When SrV₂O₂F₈ (space group C2/m) is calculated with r2SCAN+rVV10, the electron band mass is 17.00 m_e.

When BaCoCm₂S₅ (space group I4/mcm) is calculated with HSE, the theoretical Eg^dir is 1.93 eV and the theoretical band gap including spin-orbit coupling is 1.92 eV.

We ran r²SCAN on Sc₃MgHf (space group P2₁/m) and found that its electric field gradient Vzz at Mg is -0.45 ×10²¹ V/m², its magnesium electric field gradient (EFG) asymmetry parameter is 0.60, its Mg quadrupolar coupling magnitude is 2.17 MHz, its max. NQR freq. (Mg) is 0.613 MHz, its electric field gradient Vzz at Hf is 4.28 ×10²¹ V/m² and its hafnium electric field gradient (EFG) asymmetry parameter is 0.62.

When TiTaSe₄ (space group C2/m) is calculated with r2SCAN+rVV10, the ε1 at 633 nm is 0.36 and the ε″(633 nm) is 6.9.

We ran r²SCAN on LaCoAl₅ (space group P4/mmm) (remark: metallic, and in good metals electrons carry most of the heat) and found that its κel at 300 K from the Wiedemann–Franz relation is 54 W/m·K, its K/G is 1.30, its longitudinal sound velocity is 6.48 km s⁻¹, its S-wave velocity VS is 3.99 km s⁻¹, its average sound velocity is 4.41 km s⁻¹, its Debye temperature (ΘD) is 496 K and its minimum lattice thermal conductivity is 1.2 W/m·K.

We ran r2SCAN+rVV10 shifted to the HSE06 gap on FeGeOTe (space group Pbcm) and found that its refractive index in the long-wavelength limit is 4.90, its optical dielectric constant is 24.0, its refractive index at a wavelength of 589 nm is 5.57, its birefringence Δn at long wavelengths is 2.644, its birefringence at 589 nm is 3.263 and its direct absorption onset at α = 1 μm⁻¹ is 0.90 eV.

We ran r²SCAN on CaZn₂P₂ (space group P3̄m1) and found that its number of electrons in occupied 3d states per Zn atom is 10, its occupied Zn 3d band center relative to the valence band maximum is -7.40 eV, its number of electrons in occupied 3p states per P atom is 4.8 and its occupied P 3p band center relative to the valence band maximum is -2.88 eV.

When C₁₄H₁₂MnN₂O₄S (space group P1̄) is calculated with r2SCAN+rVV10 shifted to the HSE06 gap, the index of refraction at 31° to the a-axis for a wavelength of 589 nm is 1.60, the refractive index at 18° from [001] at a wavelength of 589 nm is 1.89 and the principal refractive index at 589 nm (38° from b) is 1.97.

When Mn2NiPd8 (space group C2/m) is calculated with r²SCAN, the μ_0M_s is 0.13 T and the spin polarisation at the Fermi level is -32 %.

We ran r²SCAN on K₃WN₃ (space group Cmcm) and found that its electron band mass is 0.55 m_e.

When Ti6Co5Ir (space group Immm) is calculated with r²SCAN, the μ_0M_s is 0.38 T and the spin polarisation at the Fermi level is 68 %.

We ran r²SCAN on La₂MgIn₂ (space group P4/mbm) and found that its Bader volume averaged over La sites is 27.8 Å3, its Bader volume averaged over Mg sites is 16.2 Å3 and its Bader volume averaged over In sites is 41.3 Å3.

When Sr₆Bi₂AsN (space group P2₁/c) is calculated with r2SCAN+rVV10, the number of electrons in occupied 6s states per Bi atom is 1.8, the occupied Bi 6s band center relative to the valence band maximum is -9.78 eV, the number of electrons in occupied 6p states per Bi atom is 4.9, the occupied Bi 6p band center relative to the valence band maximum is -1.23 eV, the number of electrons in occupied 4s states per As atom is 1.8 and the occupied As 4s band center relative to the valence band maximum is -9.14 eV.

We ran r²SCAN on Li₅Cu₄P₆ (space group Immm) and found that its color coordinate L* is 56, its color coordinate a* is -1, its CIELAB b* (+ yellow, − blue) is -12 and its C* (CIELAB color) is 12.

When Ba₂BiCu₄O₈ (space group Cmmm) is calculated with r2SCAN+U, the number of electrons in occupied 5p states per Ba atom is 5.9, the EF-referenced center of mass of the occupied Ba 5p partial DOS is -11.14 eV, the number of electrons in occupied 6s states per Bi atom is 1.8, the EF-referenced center of mass of the occupied Bi 6s partial DOS is -8.46 eV, the number of electrons in occupied 6p states per Bi atom is 1.3 and the EF-referenced center of mass of the occupied Bi 6p partial DOS is -3.92 eV.

When Ca₂SbAs₂ (space group P4/mbm) is calculated with r2SCAN+rVV10, the number of electrons in occupied 4p states per As atom is 4.3 and the EF-referenced center of mass of the occupied As 4p partial DOS is -2.02 eV.